DFT results

amorphous InGaZnO4, O atom (bonded to 1 Ga and 2 Zn; 2.72 Å from the defect) at interstitial H (charge -1; as H on metal; nearest metals Ga at 1.6 Å, Zn at 2.9 Å, Ga at 3.2 Å, In at 3.2 Å and Ga at 3.3 Å); r²SCAN (remark: such values missed their lab check; a learned potential made the glass; usually not the lowest form at this charge); nuclear quadrupole coupling constant C_Q of ¹⁷O 5.39 MHz; ηQ 0.22
gas-phase dissociative ionization e⁻ + borazine → H5B3N3⁺ (SMILES [B]1NBNBN1) + H + 2 e⁻; r2SCAN-D4//ωB97X-D3(BJ) (remark: not checked against measurements); 0 K thermochemical threshold energy 11.20 eV
Re on Se's site in free-standing monolayer 2H-WSe2; r2SCAN+rVV10 (remark: such values missed their lab check); E(0/+) - E_VBM -0.02 eV; E_CBM - E(0/+) 1.73 eV; Fermi-level position of the +1/0 charge-state transition, with the vacuum level as zero -5.37 eV; E(−/0) - E_VBM 1.54 eV; E_CBM - E(−/0) 0.16 eV; Fermi-level position of the 0/-1 charge-state transition, with the vacuum level as zero -3.80 eV
HF-facilitated splitting of the Si–N linkage of SiF3-N(SiH3)2 (a molecular model of silicon nitride) by water in aqueous media, 3 additional explicit water molecules, 1 M etchant, associative mechanism; r2SCAN-D4/SMD//B3LYP-D4 (remark: this method missed its lab check); ΔG of the reactant complex vs. separated reactants (25 °C) 29.4 kJ/mol; Gibbs energy of activation for TS1 measured from the separated reactants (Si-F formation and H transfer, 25 °C) 28.4 kJ/mol; Gibbs energy change from the separated reactants to the first intermediate (adduct) at 25 °C -12.0 kJ/mol; ΔG‡(TS2, H transfer) measured from the separated reactants at 25 °C 14.0 kJ/mol; second-intermediate free energy referenced to the free reactants (adduct, 25 °C) 6.3 kJ/mol; Gibbs energy ΔG of transition state 3 (silicon–oxygen bond formation) at 25 °C with respect to the reactants at infinite separation 14.9 kJ/mol
TiN [Fm-3m], Si diffusing interstitially; optB86b-vdW on r2SCAN geometries (remark: not checked against measurements); migration barrier in all three dimensions 2.26 eV; highest saddle-point energy along the Si diffusion path relative to bulk Si 10.28 eV
orthorhombic antipolar Hf0.5Zr0.5O2 (space group No. 61, Pbca) containing cobalt on 6.25% of its cation sites and charge-balancing oxygen vacancies on 3.12% of its O sites, stress-free, Hf15Zr15Co2O62 SQS supercell, one configuration; HSE06 on r2SCAN+rVV10 geometries (remark: not checked against measurements); highest occupied electronic level measured from that of the polar Pca2_1 structure, with energies lined up at the anions -0.42 eV; CBM relative to the polar Pca21 phase's CBM, anion-aligned -0.18 eV
Cu2O(100) model of the Cu native oxide, with 5.6 bridging OH sites per nm², H2 adsorbed, surface cell area 1.43 nm², p = 10 Pa; transition-state theory on optB88-vdW//r2SCAN+rVV10 (remark: not checked against measurements); log10 θeq of the intact molecule at 250 °C, neglecting reactions -7.0
gaseous Mo(C2H4)(CO)3⁺, doublet, cation of: tricarbonyl(ethylene)molybdenum; B2GP-PLYP-D3(BJ)//ωB97X-D3(BJ); quartet-state electronic energy with respect to the doublet state 0.44 eV